Simulation summary

Q: What does PBEsol give for Y₃PtGa₃Sn₂ (P6̄2m, #189) (remark: without LO-TO splitting)?
A: The highest zone-center phonon is 198 cm-1.

Q: What does r2SCAN give for the (1 0 0) face of Ag₂B₂SSe₃ (C2, #5) (film thickness 13.5 Å)?
A: The electron affinity is 3.86 eV.

Task: estimate the r2SCAN result for phosphorus substituting for oxygen (P_O) (site 4 of 4) in Zn₃Ta₂O₈ (C2/c, #15) (1 out of 16).
Answer: net spin moment of the cell 1 μB and largest spin moment on one atom 0.434 μB

Task: estimate the r2SCAN result for the (0 1 0) face of K₂PtSb₂ (Cmcm, #63) (film thickness 14.5 Å).
Answer: electron affinity 1.90 eV

Q: What does PBEsol give for a neutral I-on-Pd antisite in Rb2PdI6 (I4/m, tetragonal) (36-site supercell, all Δμ = 0 relative to the elemental phases) (remark: doubtful)?
A: The formation energy is 1.43 eV.

Task: estimate the HISS result for an ultrathin sheet of MnC₂O₆ (R3̄, #148) (4-layer-thick film).
Answer: electron affinity 5.89 eV

Task: estimate the BEEF-vdW result for SnSi (P2₁, #4).
Answer: onset of strong absorption (10 per μm) 1.114 eV, reflectance at 589 nm 62.22 %, refractive index at 589 nm 5.642, extinction coefficient at 589 nm 3.952, refractive index at 193 nm 0.634 and extinction coefficient at 193 nm 2.338

Task: estimate the PET-OMat-S (machine-learned potential) result for the (1 0 1) face of YMn₂Ga₄ (I4/mmm, #139) (film thickness 8.0 Å).
Answer: surface energy 1.03 J/m2

Task: estimate the WC result for a neutral missing sulfur atom (V_S) in a sheet of RuS (Ru-rich case, periodic cell with 36 atoms) (remark: doubtful: it includes the strain energy of another functional's geometry).
Answer: formation energy 4.12 eV

Q: What does HSE06+D3 give for an ultrathin sheet of SbAsTe₃ (Pnma, #62) (3-layer-thick film)?
A: The ionization potential is 4.98 eV.

Task: estimate the WC result for Sb substituting for S (site 5 of 8) in MgCd4Zn3S8 (P3m1) (1 in 24) (remark: doubtful: the moment doesn't fit the electron count, so bands are partly filled on this k-mesh).
Answer: net spin moment of the cell 0.750 μB and largest spin moment on one atom 0.331 μB

Q: What does HSE06 give for neutral scandium on the zirconium site (Sc_Zr) in Sc₃ZrSn₂ (P4̄m2, #115) (relative to the pure elements, supercell of 24 atoms) (remark: doubtful: it includes the strain energy of another functional's geometry)?
A: The formation energy is -0.32 eV.

Task: estimate the HSE06 result for Sm substituting for Y in YScGa (P4/nmm) (1 in 8).
Answer: spin polarisation near the Fermi level 43.79 % and largest spin moment on one atom 5.354 μB

Task: estimate the LDA result for the (1 0 0) face of Pb₃Sn₂Se₂Te₃ (C2/m, #12) (film thickness 19.1 Å).
Answer: electron affinity 4.39 eV

Task: estimate the PBEsol result for the (0 0 1) face of pseudobrookite-type Sc₂TiO₅ (film thickness 15.0 Å).
Answer: surface energy 1.11 J/m2

When undoped CdS (phase not stated) is measured, the band gap is 2.4 eV (bulk crystal).
Task: estimate the HSE06 result for tungsten substituting for cadmium (W_Cd) in NaCl-type CdS (1 out of 16) (remark: doubtful: the moment doesn't fit the electron count, so bands are partly filled on this k-mesh).
Answer: theoretical widest gap near the Fermi level 0.439 eV, theoretical gap between filled and empty levels 0.000 eV, net spin moment of the cell 3 μB and largest spin moment on one atom 2.056 μB

Q: What does sX-LDA give for the (0 1 0) face of Cs₂NH₅ (Cm, #8) (film thickness 10.9 Å)?
A: The theoretical smallest direct gap is 2.881 eV.

Q: What does r2SCAN give for iron substituting for nickel (Fe_Ni) (site 2 of 6) in Ni₆Au₂Cu₂In₅ (P3m1, #156) (1 out of 18)?
A: The substitution energy is 0.60 eV.

Q: What does PBEsol+DMFT give for HfZr₂Fe₂Co₇ (C2, #5)?
A: The theoretical band gap is 0.00 eV.

Q: What does HSE06+D3 give for a sheet of CdZn2Se3 (P21/m) (2 layers)?
A: The theoretical band gap is 2.82 eV.

Task: estimate the PBEsol result for BaSrFe2O6 (P4/mmm).
Answer: density of states within about 0.4 eV of the Fermi level 0.255 states/eV per atom, spin polarisation near the Fermi level -26.72 % and largest spin moment on one atom 2.861 μB

Q: What does r2SCAN give for scandium substituting for zirconium (Sc_Zr) (14-fold site) in Zr₆FeSb₂ (P31m, #157) (1 out of 18)?
A: The lattice constant a is 7.796 Å, the lattice constant c is 3.636 Å, the mean distance from the doped site to its 2 nearest neighbours is 2.613 Å and the change in volume per atom is -0.047 %.

Q: What does PET-OMat-S (machine-learned potential) give for a neutral Al vacancy (site 4 of 4) in InAl2As3 (P3m1) (36-atom cell, from the pure elements)?
A: The formation energy is 2.60 eV.

Q: What does HISS give for Zr substituting for Ta in TiTaV2Ge2 (P4mm) (1 in 4)?
A: The density of states within about 0.4 eV of the Fermi level is 0.298 states/eV per atom.

Task: estimate the LDA result for bismuth substituting for sulfur (Bi_S) (site 4 of 4) in 6R-TaS₂ (1 out of 16).
Answer: density of states within about 0.4 eV of the Fermi level 0.530 states/eV per atom

Q: What does PET-MAD-S 1.6 (machine-learned potential) give for Sc5Sb4S (I4/mmm)?
A: The shear modulus (Hill average) is 35.66 GPa, the Young's modulus (Hill average) is 91.01 GPa, the elastic constant C11 is 114.7 GPa, the elastic constant C12 is 62.82 GPa, the elastic constant C13 is 26.00 GPa and the elastic constant C33 is 151.2 GPa.

Task: estimate the PBEsol result for the (1 1 0) face of TiNbV (P4/nmm, #129) (film thickness 8.9 Å).
Answer: work function 4.63 eV

Q: What does PBEsol give for fluorine substituting for oxygen (F_O) in Li₆UO₆ (R3̄m, #166) (1 out of 24)?
A: The lattice constant a is 8.366 Å, the lattice constant c is 7.372 Å, the mean distance from the doped site to its 5 nearest neighbours is 2.072 Å and the change in volume per atom is 0.671 %.

Task: estimate the HSE06 result for the (1 0 0) face of Mg₃MnO₄ (I4/mmm, #139) (film thickness 6.4 Å) (remark: not the ground state).
Answer: ionization potential 3.50 eV

Q: What does HSE06 give for aluminum substituting for zinc (Al_Zn) in AgZn₂Ga (P4/mmm, #123) (1 out of 16) (remark: doubtful: the k-mesh, or the interpolation on it, may be too coarse)?
A: The density of states within about 0.4 eV of the Fermi level is 0.245 states/eV per atom.

Task: estimate the OFR2 result for Cu3Au-type NbIr₃.
Answer: density of states within about 0.4 eV of the Fermi level 0.427 states/eV per atom

Task: estimate the PBEsol result for the (1 1 0) face of CoPt₄ (I4/m, #87) (film thickness 4.3 Å).
Answer: mean distance to the nearest neighbour 2.566 Å, distance between the film's outermost nuclei 3.001 Å and shortest distance between two atoms 2.540 Å